Computed values

1. α-cristobalite SiO2(101) with 4.9 single silanols per nm², reaction O-Zr(C5H5)(NMe2)2* + H → O-Zr(C5H5)(NMe2)(NMeCH2)* + H2 (hydrogen abstraction by a radical; following O-H* + ZrCp(NMe2)3 → O-Zr(C5H5)(NMe2)2* + HNMe2; the grafted Zr is bonded to one O of the surface), 1.63 nm² cell: rev-vdW-DF2//r2SCAN+rVV10 (remark: not checked against measurements) ΔE‡ relative to the adsorbed reactants -0.03 eV, transition state energy E_TS referenced to the non-interacting reactants -0.14 eV, E(TS) − E(adsorbed products) 0.76 eV, overall kinetic barrier (largest E_later − E_earlier over all pairs of states, counting desorption) 0.05 eV
2. the gas-phase dissociative ionization e⁻ + GeH2(SMe2) → GeH(SMe2) + H⁺ + 2 e⁻: PBE0-D3(BJ)//ωB97X-D3(BJ) (remark: not checked against measurements) E_th (thermochemical, 0 K) 16.49 eV
3. hexagonal indium nitride, substitutional hydrogen impurity at the nitrogen site (H_N), charge state +2, free-carrier scattering neglected, defect concentration 1 × 10²⁰ cm⁻³: PBEsol (partly with r2SCAN force constants) + T-matrix and Boltzmann transport (remark: the same calculation in r2SCAN missed its lab check on dopants that give free carriers; the defect's scattering is probably a little low; the host's gap nearly or wholly closes in this functional; rough, as an atom is too loosely held to be harmonic) in-plane (⊥ c) lattice thermal conductivity at 300 K 38.6 W/m-K, κ_ph(300 K) along c 39.2 W/m-K
4. 2H-molybdenum ditelluride [#194], substitutional ruthenium impurity at the molybdenum site (Ru_Mo): r2SCAN+rVV10 with HSE06 band edges (remark: less sure for a partly filled d or f shell) (+1/0) donor level above the valence band 0.62 eV, (+1/0) donor level below the conduction band 0.57 eV
5. adsorbed BCl3 on unpassivated Si(100) with a p(2×2) buckled-dimer reconstruction, undissociated, 0.85 molecules/nm²: r2SCAN+rVV10 (remark: at best metastable, as a reacted form is lower in r2SCAN+rVV10) surface deformation energy 0.15 eV, E(adsorbate in adsorbed geometry) − E(relaxed free adsorbate) 1.29 eV, E_int between the deformed adsorbate and surface -2.55 eV, adsorption energy contribution from nonlocal vdW correlation -0.29 eV, adsorption-induced change in zero-point energy -0.01 eV, highest harmonic wavenumber of the adsorbate 726 cm⁻¹
6. monoclinic hafnium oxide, substitutional gold impurity at the hafnium site (Au_Hf), spin-polarized, total moment 1 μB at charge state -2 and 0 μB at charge state -3: DFT-r2SCAN (remark: it has rearranged away from the named sites; this method missed its lab check) (−2/−3) triple acceptor level above the valence band 2.82 eV, (−2/−3) triple acceptor level below the conduction band 1.76 eV
7. interstitial oxygen in low-density amorphous InGaZnO4 (4.75 g/cm³), at a site where it rests at charge 0 as a peroxide ion, with O bonded to Ga at 1.89 Å, In at 2.15 Å, and O bonded to Zn at 2.05 Å, In at 2.22 Å, Fermi level at the conduction band minimum, against ½O2: DD-PBE0 (remark: a learned potential made the glass; not checked against measurements, and a related check on crystals missed; a single hole may be bound too weakly; one site in one model; includes a lasting rearrangement of the glass; a lower form of another sort isn't counted) energy of formation for charge state -1 -0.22 eV
8. 4H-type AgNbO3, stress-free, space group Ama2: r2SCAN+rVV10 (remark: not checked against measurements; the 4H hexagonal cell's phonons weren't tested) average Ag bond length 2.248 angstrom, effective coordination number (ECoN) of Ag 3.2, average Nb bond length 1.989 angstrom, effective coordination number (ECoN) of Nb 5.9
9. reaction of H2SO4 with Si(OSiH3)3–OH (model compound for SiO2) that cleaves the Si–O linkage in aqueous solution, associative route in 1 M pre-associated etchant with 3 extra explicit solvent waters: ωB97M-V/C-PCM//B3LYP-D4 (remark: this method missed its lab check) ΔG(separated reactants → reactant complex) at 25 °C 20.5 kJ mol⁻¹, Gibbs free energy of the first transition state (Si-O bond formation and H transfer) relative to the separated reactants at 25 °C 66.0 kJ mol⁻¹, Gibbs free energy of the intermediate (adduct) relative to the separated reactants at 25 °C 62.7 kJ mol⁻¹, G_rel of transition state 2 (H transfer and Si–O bond rupture, 25 °C, zero at the isolated reactants) 63.7 kJ mol⁻¹, G(product complex) − G(separated reactants) at 25 °C 12.5 kJ mol⁻¹
10. bare Mo(110), surface Mo atom (bonded to H and 10 Mo; level with the adsorbate-free surface's top heavy atom; one of 6 alike) beside the adsorbed product of the step SiH2* → SiH* + H* (earlier: SiH4 dissociates at its bond to H, then the fragment gives H to the face), coverage 0.89 per nm²: r2SCAN ΔSCF on r2SCAN+rVV10 geometries (remark: its lab check passed, but had no case like this; the product may have lower forms) Mo 3d5/2 XPS peak position on a Fermi-referenced binding-energy scale calibrated with one measured line 227.73 eV, binding energy offset of the molybdenum 3d5/2 photoemission peak from the substrate's own peak -0.16 eV, ΔBE_initial(Mo 3d5/2) vs. substrate peak -0.03 eV, ΔBE_final(Mo 3d5/2) vs. substrate peak -0.13 eV
11. MgO [Fm-3m], Nb on Mg's site, neutral, 3 unpaired electrons: DFT-PBEsol on-site IFC of Nb (isotropic) 22.3 eV/Å²
12. amorphous In-Ga-Zn oxide (In:Ga:Zn = 2:2:1), 11 O atoms (those within 4 Å of the defect) at interstitial H (charge -1; as H on metal; nearest metals In at 1.8 Å, Ga at 2.7 Å, In at 2.9 Å, Ga at 3.3 Å and Ga at 3.7 Å): DFT-r2SCAN (remark: not checked against measurements; a learned potential made the glass; usually not the lowest form at this charge; includes a lasting rearrangement of the glass; without the cell's charged background, about 0.2 eV higher per unit of positive charge) mean initial-state ΔE_B(O 1s) relative to the same atoms with no defect -0.02 eV
13. LaNiAsO [#129], geometry optimized at the r²SCAN level: r2SCAN + spin-orbit coupling Fermi velocity averaged over the Fermi surface 5.14 ×10⁵ m/s
14. indium gallium oxide (amorphous, 1 In per 2 Ga), O atom (bonded to 1 In and 2 Ga; 3.01 Å from the defect) at an O vacancy (charge 0; the missing O was bonded to 1 In and 2 Ga; nearest metals Ga at 1.6 Å, Ga at 1.8 Å, In at 2.2 Å, Ga at 3.2 Å and Ga at 3.5 Å): LAK on r2SCAN geometries (remark: such values missed their lab check; a learned potential made the glass) electric quadrupole coupling constant C_Q of the O-17 nucleus 3.76 MHz
15. the reaction H2* → 2 H* on Si-terminated MnP-type RhSi(011) (axes b < a < c): rev-vdW-DF2 (remark: not checked against measurements) ΔE_r (each adsorbed species calculated separately) -0.52 eV
16. β-Si3N4(0001) with 6.0 OH and 6.0 NH per nm², etch step (*N)2(*NH)Si(OH) + HF(g) + HF(g) → (*N)2SiF(OH)···*NH2 + HF(g) (HF adding across the Si-N back bond (to *NH), with a second HF as the proton's relay), 1.50 nm² cell: HSE06-D3(BJ)//r2SCAN+rVV10 with a ωB97M-V cluster correction (remark: r2SCAN+rVV10 missed its lab check on barriers; a higher saddle may lie on the way; the surface is metastable, as it has a lower form) reaction barrier measured from the adsorbed initial state 0.97 eV, transition state energy E_TS referenced to the free reactants -0.11 eV, reverse barrier from an intermediate 0.71 eV, overall barrier height (greatest energy of any state above any preceding one, desorption steps included) 1.54 eV
17. individual Mo atom on an uncovered TiN(100) substrate: RPBE (remark: the same calculation in r2SCAN+rVV10 missed its lab check on metal adatoms; the program warned about an electronic state; functionals disagree on its spin) ΔE_ads from the free atom (negative = exothermic) -1.693 eV
18. loss of one H atom from adsorbed CH3OH to the Al/Sc-terminated Al3Sc(111) surface, leaving CH3O* and H*: rev-vdW-DF2 (remark: this method missed its lab check) activation energy from the adsorbed reactant 0.59 eV, transition-state level on the energy profile, with the gas-phase reactant as zero -0.31 eV
19. gas-phase dissociative electron attachment e⁻ + nPrOH → C2H5⁻ + CH2OH, parent molecule: 1-propanol: CCSD(T)//ωB97X-D3(BJ) (remark: not checked against measurements) E_th (thermochemical, 0 K) 3.86 eV
20. a-InGaZnO (In:Ga:Zn = 1:4:1), O atom (bonded to 1 In and 2 Ga; 3.11 Å from the defect) at an O vacancy (charge +2; the missing O was bonded to 3 Ga; nearest metals Ga at 2.0 Å, Ga at 2.1 Å, Ga at 2.2 Å, Ga at 2.9 Å and Ga at 3.5 Å): DFT-r2SCAN (remark: not checked against measurements; a learned potential made the glass; includes a lasting rearrangement of the glass; without the cell's charged background, about 0.2 eV higher per unit of positive charge; with the core hole its sign may differ) initial-state chemical shift of the O 1s binding energy from its mean in the defect-free film 0.34 eV, ΔE_B(O 1s, initial state) with respect to the same site in the defect-free cell 0.42 eV
21. amorphous Al2O3 surface with an OH density of 7.2 nm⁻², reaction O-H* + AlMe2(OiPr) → O-AlMe(OiPr)* + CH4 (AlMe2(OiPr) = isopropoxodimethylaluminium), 1.11 nm² surface unit cell: rev-vdW-DF2//r2SCAN+rVV10 (remark: not checked against measurements; one patch of a glass that a learned potential made; the slab has a lower form) adsorbed-product state energy with respect to the isolated reactants -3.09 eV, energy of the separated products relative to the separated reactants -2.98 eV, by-product desorption energy 0.11 eV
22. the gas-phase dissociative ionization e⁻ + Zn(OSiMe3)2 → Zn(OSiMe3) + OSiMe3⁺ (rearranged) + 2 e⁻: ωB97M-V//ωB97X-D3(BJ) (remark: not checked against measurements) E_th (thermochemical, 0 K) 10.37 eV
23. NH3 on fluorinated monoclinic ZrO2(-111) with 18.0 F/nm², undissociated, 0.75 molecules/nm²: r2SCAN+rVV10 (remark: the surface is metastable, as it has a lower form; a bond of the surface opens) net Bader charge of the adsorbate 0.14 e, shift in the local vacuum level above the surface upon adsorption -0.51 eV
24. wurtzite-structure AlN with 8.33% of its cation sites occupied by La, (0001) layer biaxially strained by -1%, one Al44La4N48 quasirandom cell, no configurational averaging: DFT-r2SCAN (remark: the same calculation in HSE06 missed its lab check) calculated electronic band gap (counting any defect levels) 3.44 eV